Within HSE06, an O vacancy holding one H in amorphous Ga-Zn oxide (Ga:Zn = 1:2) (remark: a learned potential made the glass; not checked against measurements; leaves out levels buried in the valence band; some of its traps are shallow in r2SCAN, and may ionise in a larger cell) is found to have a standard deviation over sites of the filled Kohn-Sham defect level (charge -1) of 0.41 eV.
A Zn atom (bonded to 4 O; 3.84 Å from the defect) at an O vacancy (charge 0; the missing O was bonded to 1 Ga and 2 Zn; nearest metals Zn at 1.6 Å, Ga at 1.7 Å, Zn at 1.8 Å, Zn at 2.7 Å and Zn at 3.3 Å) in InGaZnO4 in the amorphous phase was studied in HSE06 on r²SCAN geometries (remark: such values missed their lab check; a learned potential made the glass), where its quadrupole coupling C_Q of ⁶⁷Zn equals 24.1 MHz.
H2O on the bare nickel (111) surface (associative (non-dissociative) adsorption at 1.20 nm⁻²) was studied in r²SCAN+rVV10, where its shortest bond from adsorbate O to surface Ni equals 2.11 Å and its largest change in O-H bond length on adsorption equals 0.008 Å.
the reaction Rh(CH2CHCHCH2)Cp(g) + 18 HCOOH(g) → Rh(s) + 27 CO(g) + 29/2 H2(g) + 9 H2O(g) was studied in RPBE//rev-vdW-DF2 (remark: this method missed its lab check, putting depositions too far uphill), where its electronic reaction energy equals 23.17 eV, its reaction free energy with each gas at 1 bar (200 °C) equals -2.57 eV, its reaction free energy with each gas at 1 bar (300 °C) equals -7.01 eV and its reaction free energy with each gas at 1 bar (400 °C) equals -11.47 eV.
Within PBEsol ΔSCF on r²SCAN+rVV10 geometries, an O atom (bonded to C, and to Si of the surface) of intact adsorbed butanal on dried amorphous SiO2, with strained, exposed Si and 1.4 free OH per nm² (coverage 0.69 per nm²) (remark: not checked against measurements; one small patch, and a learned potential made the glass; the surface is metastable, as it has a lower form; at best metastable, as a reacted form is lower; less sure, as electrons probably drifted into a level that the hole pulls down) is found to have a core-level O 1s binding-energy shift (relative to O bonded to C in gaseous butanal) of 2.26 eV.
Within ωB97M-V/C-PCM//B3LYP-D4, the aqueous silicon nitride etch step in which water breaks the Si-N bond of the model cluster Si(NHSiH3)2(OH)-NHSiH3 with the help of F⁻ (3 extra explicit H2O, [etchant] = 1 M, associative pathway) (remark: this method missed its lab check; the change with temperature is unreliable; ωB97M-V's Si-N barriers are far below those from measured etch rates) is found to have a log10 of the Eyring rate per bond in s⁻¹ (80 °C, 1 mol/L of etchant) of -2.8.
Within RPBE on rescaled r²SCAN geometries, an unsupported Ø 1.28 nm nanowire with [110] axial orientation, made of aluminum (Al) [Fm-3m] (23 atoms in one repeat length) (remark: this method missed its lab check on elements' work functions) is found to have a work function of 4.06 eV.
Within r²SCAN ΔSCF on r²SCAN+rVV10 geometries, a C atom (in C3H9Si; bonded to 3 H and Si; one of 2 alike) of reacted SiHMe3 (split into C3H9Si (on Si and Ti) and H (on Si and Ti)) on clean C54 TiSi2(001) surface (adsorption density 0.64 nm⁻²) (remark: not checked against measurements; the thin slab distorts; the surface is metastable, as it has a lower form; other products may be lower) is found to have a core-level C 1s binding-energy shift (relative to C bonded to 3 H and Si in gaseous SiHMe3, after adding the adsorbate-free surface's work function) of -1.70 eV, an initial-state part of the C 1s shift (relative to C bonded to 3 H and Si in gaseous SiHMe3, after adding the adsorbate-free surface's work function) of 0.46 eV and a final-state (screening) part of the C 1s shift (relative to C bonded to 3 H and Si in gaseous SiHMe3, after adding the adsorbate-free surface's work function) of -2.16 eV.
Within rev-vdW-DF2, WF6 adsorbed on bare NiAl(110) (coverage 1.08 per nm², intact) (remark: the same calculation in r2SCAN+rVV10 missed its lab check; partly dissociated, with a bond stretched by over 18%; at best metastable, as a reacted form is lower in r2SCAN+rVV10) is found to have an adsorption energy (negative if bound) of -1.39 eV.
Within ωB97M-V/SMD//B3LYP-D4, the aqueous cleavage of the Sn-O bond of Sn(OH)3-OIn(OH)2(H2O) (a cluster model of an oxide of In, Ga, Zn or Sn, such as IGZO or ITO) by H2O2 (keeping its O-O bond) (3 added explicit waters, c(etchant) = 1 mol/L, via initial addition of the new group to the metal) (remark: this method missed its lab check; includes the metal's uptake of water; the metal may hold too few waters; forms with a further bridge, which can be much lower, were left out) is found to have a Gibbs energy of the reactant complex relative to the separated reactants (25 °C) of -70.7 kJ/mol, a Gibbs energy of the first transition state relative to the separated reactants (Sn-O forms, 25 °C) of -62.0 kJ/mol, a Gibbs energy of the first intermediate relative to the separated reactants (with the bond whole and a new group other than water on the metal, 25 °C) of -85.8 kJ/mol, a Gibbs energy of the second intermediate relative to the separated reactants (with the bond whole and a new group other than water on the metal, 25 °C) of -89.2 kJ/mol, a Gibbs energy of the third transition state relative to the separated reactants (Sn-O breaks, 25 °C) of -46.5 kJ/mol and a Gibbs energy of the product complex relative to the separated reactants (25 °C) of -47.2 kJ/mol.
Cu on Ga's site in wurtzite GaN [P63mc] (net spin 1 μB at charge -1 and 0 μB at charge -2) was studied in DD-r²SCAN + one-dimensional multiphonon theory with HSE06 coupling (remark: other routes probably dominate; such values missed their lab check badly, and real capture can be far faster), where its direct multiphonon capture cross-section at 300 K (electron capture at charge -1) equals 5.2e-19 cm².
Within ωB97X-D3(BJ), the gas-phase reaction Ru(dmpd)2 + Si(OH)4 → Ru(OSi(OH)3)(dmpd) + Hdmpd (second reactant: a molecular model of a silanol, in a model with no Si-H; surface modeled: silica; Hdmpd: 2,4-dimethyl-1,3-pentadiene, dmpd: 2,4-dimethylpentadienyl) (remark: the new group bends back onto the metal, which a surface may not allow) is found to have a Ru-O distance (new bond in the first product) of 2.03 Å, a Ru-O Mayer bond order (new bond in the first product) of 0.53 and a Hirshfeld charge on the Ru in the first product of 0.41 e.